First-principles data

crystal, system, method, remark, result
(10-10) surface of GaN with one NH2 bonded to each outermost gallium atom and one H to each outermost nitrogen atom, "etch step *NH + HCl(g) → Cl (on 1 Ga) + *NH-H (HCl splitting its H-Cl bond), A_cell = 0.99 nm²", r2SCAN+rVV10, -, product N-H bond length (new bond) 1.02 Å
amorphous WO3 with 4.1 OH per nm² (a model of tungsten's native oxide), "reaction Ru(EtCp)(NC4H4) → RuC11H13N(H)* (in which the surface's O-H bond parts, with what it took from the surface in brackets; Ru(EtCp)(NC4H4) = (ethylcyclopentadienyl)(pyrrolyl)ruthenium), 1.46 nm² cell", r2SCAN+rVV10, one patch of a glass that a learned potential made, product-state length of the newly formed N–H bond 1.05 Å
"a-Si3N4 (NH2 areal density = 4.3 nm⁻², NH areal density = 4.3 nm⁻²)", "etch step (*N)SiF3 + HF(g) → *NH + SiF4(g) (HF breaking the last Si-N back bond, with a neighbouring group of the surface as the proton's relay; once the site has reacted with 2 HF; the site also has a dative bond to *NH2), Si site with initial bond lengths Si–F 1.61, 1.61 and 1.63 Å, Si–N 1.73 and 2.15 Å, cleavage of the 1.73 Å bond, 1.16 nm² surface cell", r2SCAN+rVV10, "its edge-sharing tetrahedra may be unusually reactive; one patch of a glass that a learned potential made; one site of one small amorphous model; the surface is metastable, as it has a lower form", length of the new N-H bond in the product (shorter of two) 1.01 Å; length of the new N-H bond in the product (longer of two) 1.02 Å
a-MoO3 surface (4.1 OH nm⁻²) representing the native oxide of molybdenum, "reaction aniline → C6H7N(H)* (in which the surface's O-H bond parts, with what it took from the surface in brackets), in-plane cell area 1.46 nm²", r2SCAN+rVV10, one patch of a glass that a learned potential made, product-state length of the newly formed N–H bond 1.08 Å
"model Ru native oxide: disordered RuO2 overlayer on Ru(0001), 3.8 OH per nm²", "reaction SiMe3(NMe2) → SiC5H15N(H)* (in which the surface's O-H bond parts, with what it took from the surface in brackets; SiMe3(NMe2) = (dimethylamino)trimethylsilane), in-plane cell area 1.57 nm²", r2SCAN+rVV10, one patch of a glass that a learned potential made, product-state length of the newly formed N–H bond 1.05 Å